At the r²SCAN+rVV10//rev-vdW-DF2 level, CCH2CHCCCH2CHC* → CCHCH2CCCHCHC* + H* on Ir(111) (remark: the same calculation in rev-vdW-DF2 missed its lab check) shows an activation barrier from the adsorbed reactant of 0.99 eV.
At the r²SCAN-D4//ωB97X-D3(BJ) level, the gas-phase dissociative ionization e⁻ + VMe3 → VMe2 + CH3⁺ + 2 e⁻ (remark: not checked against measurements) shows a thermochemical threshold energy at 0 K of 12.39 eV.
At the r²SCAN+rVV10 level, tetragonal (P42/nmc) ZrO2:Ga with Ga at a cation-site fraction of 12.5% and compensating V_O at an O-site fraction of 3.12% (in-plane lattice fixed to the polar phase's (111) plane at +2% biaxial strain, most stable orientation of this phase, one Zr28Ga4O62 special quasirandom structure) (remark: the tetragonal cell is distorted, and is tetragonal only on average) shows a mean Bader charge of Ga of 1.98 e, a mean Bader charge of Zr of 2.69 e and a mean Bader charge of O of -1.34 e.
At the r2SCAN level, InP (F-43m) (under a constant hydrostatic pressure of 4 GPa, in shear on (111) along [11-2], other stresses relaxed, stress and strain counted from the hydrostatic state) shows a distance between the In-P neighbours that the load stretches most (at 17.5% shear strain) of 2.534 Å, a distance between the In-P neighbours that the load stretches most (at 21% shear strain) of 2.539 Å, a distance between the In-P neighbours that the load stretches most (at 24.5% shear strain) of 2.544 Å, a distance between the In-P neighbours that the load stretches most (at 28% shear strain) of 2.550 Å, a distance between the In-P neighbours that the load stretches most (at 31.5% shear strain) of 2.557 Å and a distance between the In-P neighbours that the load stretches most (at 35% shear strain) of 2.563 Å.
At the r²SCAN+rVV10 level, Sc-doped polar orthorhombic (Pca2_1) Hf0.5Zr0.5O2 with Sc on 6.25% of cation sites, compensating vacancies on 1.56% and uncompensated vacancies on 1.56% of the O sites (fully relaxed, one Hf15Zr15Sc2O62 SQS, uniform shift-across (SA) switching path through Pbcm, O passing through the cation planes) shows a volume per cation site (at the transition state) of 32.58 Å³ and a calculated band gap (at the transition state) of 1.1 eV.
At the PBEsol level, polar orthorhombic (Pca21) HfO2 with Ti on 6.25% of the cation sites ((111) thin film under +2% biaxial strain, one quasirandom Hf30Ti2O64 supercell) (remark: not checked against measurements) shows a mean static permittivity (at fixed strain) of 27.6, a static permittivity normal to the film (at fixed strain) of 25.3, a mean optical permittivity of 5.25, a static permittivity along the long axis a (at fixed strain) of 23.3, a static permittivity along b (at fixed strain) of 30.3 and a static permittivity along the polar axis c (at fixed strain) of 29.1.
According to r²SCAN with semicore states, an O atom (bonded to 2 In and 1 Zn at 1.95 to 2.06 Å) in a-In–Ga–Zn–O with cation ratio In:Ga:Zn = 4:2:3 (quenched structure 3, no defects) (remark: such values missed their lab check; a learned potential made the glass) has a quadrupole coupling C_Q of ¹⁷O of 5.23 MHz.
According to rev-vdW-DF2, Hf(NH2)I2 adsorbed on Hf/N-terminated HfN(100) (remark: this method missed its lab check) has a formation energy (against Hf(s), HI(g), NH3(g) and H2(g)) of -5.93 eV.
According to RPBE on rescaled r²SCAN geometries, the Cu_Al–S_Al pair (with S off-center) in cubic Al (Fm-3m, No. 225) (108-site cell, d_pair = 3.86 Å, site-to-site distance 3.99 Å, 2 host neighbors in common, CN(S–Al) = 3) (remark: the same calculation in r2SCAN missed its lab check on indium's pairs in Cu and Ag; takes r2SCAN's k-mesh correction, which is too large for this functional; may include binding to the vacancy beside S; may not be converged with the k-mesh) has a binding energy (positive if they attract) of 0.029 eV.
According to r²SCAN+rVV10, polar orthorhombic (Pca21) ZrO2 ((011) film, equibiaxial strain +1%, single domain, long axis labelled 1, polarization axis labelled 3 with its sense taken from the fluorite parent) has a clamped-ion piezoelectric constant e33 of 0.65 C/m², an internal-strain part of the piezoelectric constant e33 of -2.37 C/m² and a clamped-ion elastic constant C33 of 413 GPa.
According to PBEsol on HSE06 geometries, a Ti-for-Si substitution (Ti_{Si}) in β-Si3N4 (charge -2, spin 1, about Cs symmetry, nucleus: Si with 4 N at 1.64 to 1.74 Å, 3.17 Å from the atom with the most spin) (remark: the isotropic part lacks core polarization) has an isotropic ²⁹Si hyperfine coupling a of -10.9 MHz and an axial ²⁹Si hyperfine coupling b (A∥ = a + 2b) of -0.74 MHz.
According to rev-vdW-DF2, the elementary step HCHO* → CH2* + O* at the Al/Ni-terminated (110) surface of NiAl (remark: not checked against measurements) has a reaction energy (each species adsorbed separately) of -0.44 eV.
According to HSE06, HfOsGe (P-62m) (r2SCAN structure) has a mean Fermi velocity of 6.65 ×10⁵ m/s.
According to transition-state theory on rev-vdW-DF2//r²SCAN+rVV10, the reaction [S]* + Hf(NMe2)4 → NMe2* + [S]Hf(NMe2)3* (Hf(NMe2)4 = tetrakis(dimethylamido)hafnium) at a full inhibitor layer of butanethiol (bound by BuSH → C4H9* + S* + ½ H2; 2.7 per nm²) on bare W(110) (1.48 nm² cell, gas at 10 Pa) (remark: not checked against measurements; from a constrained structure, not a true saddle; with estimated vibrations) has a log10 of the rate constant of the reaction from the adsorbed state in s⁻¹ (250 °C) of -1.6.
According to optB88-vdW//r²SCAN+rVV10, the reaction Si-H* + Ru(tmm)(CO)3 → Si-Ru(CO)3(tmm·H)* (Ru(tmm)(CO)3 = tricarbonyl(trimethylenemethane)ruthenium) on H-terminated Si(100)-(2×1), one H per surface dimer atom (simulation cell cross-section 1.18 nm²) (remark: r2SCAN+rVV10 missed its lab check on barriers; from a constrained structure, not a true saddle) has an activation barrier (from the adsorbed state) of 1.59 eV and a transition-state energy (relative to the separated reactants) of 1.08 eV.
At the ωB97M-V//ωB97X-D3(BJ) level, removal of one neutral oxygen atom from AlOI⁺ in vacuum to leave AlI⁺ (remark: not checked against measurements) shows a dissociation energy at 0 K of 3.58 eV.